Calculated properties

Q: What does rev-vdW-DF2 give for NiB in No. 63?
A: The nearest-neighbour B-B distance is 1.783 Å, the minimum B-Ni distance is 2.095 Å and the nearest-neighbour Ni-Ni distance is 2.577 Å.

Task: estimate the rev-vdW-DF2 result for CrB-type NbB in No. 63.
Answer: nearest-neighbour B-B distance 1.882 Å, minimum B-Nb distance 2.409 Å and nearest-neighbour Nb-Nb distance 2.924 Å

Q: What does rev-vdW-DF2 give for Ru₂B₃ in No. 194?
A: The nearest-neighbour B-B distance is 1.854 Å, the minimum B-Ru distance is 2.185 Å and the nearest-neighbour Ru-Ru distance is 2.817 Å.

Task: estimate the rev-vdW-DF2 result for Mo₃B₂ in No. 127.
Answer: nearest-neighbour B-B distance 1.918 Å, minimum B-Mo distance 2.358 Å and nearest-neighbour Mo-Mo distance 2.725 Å

Q: What does rev-vdW-DF2 give for rhombohedral B₄C?
A: The nearest-neighbour B-B distance is 1.712 Å, the minimum B-C distance is 1.659 Å and the nearest-neighbour C-C distance is 1.331 Å.

Task: estimate the r²SCAN result for ZrB2 in P6/mmm (AlB2-type structure, in shear on (10-10) along [-12-10], other stresses relaxed).
Answer: shortest interatomic distance d(B–B) at the highest stress for pairs that were neighbours before straining 1.69 Å, longest B–B bond length at peak stress (bonds as defined in the unstrained crystal) 2.14 Å, shortest Zr–B bond length at peak stress among bonds present in the unstrained crystal 2.48 Å and largest separation of initially neighbouring zirconium and boron atoms at the highest stress reached 2.62 Å

Task: estimate the rev-vdW-DF2 result for Ta3B4 in Immm.
Answer: nearest-neighbour B-B distance 1.798 Å, minimum B-Ta distance 2.367 Å and nearest-neighbour Ta-Ta distance 2.908 Å

Q: What does rev-vdW-DF2 give for B27-TiB?
A: The nearest-neighbour B-B distance is 1.809 Å, the minimum B-Ti distance is 2.346 Å and the nearest-neighbour Ti-Ti distance is 2.864 Å.

Q: What does rev-vdW-DF2 give for B₆C in No. 63?
A: The nearest-neighbour B-B distance is 1.693 Å, the minimum B-C distance is 1.541 Å and the nearest-neighbour C-C distance is 3.175 Å.

Task: estimate the rev-vdW-DF2 result for Nb2B3 in Cmcm.
Answer: nearest-neighbour B-B distance 1.800 Å, minimum B-Nb distance 2.369 Å and nearest-neighbour Nb-Nb distance 2.930 Å